First-principles data

crystal  space group  method  result
Rb3AgPu2S6  C2/m  r2SCAN+rVV10 shifted to the HSE06 gap  refractive index at 589 nm (at 18° from a) 2.14; refractive index at 589 nm (along b) 2.53; refractive index at 589 nm (at 35° from c) 2.26
Zr2VNi9  P4/mmm  r2SCAN  colour CIELAB (L*) 84; colour CIELAB (a*) 2; colour CIELAB (b*) 0.00; colour CIELAB (C*) 2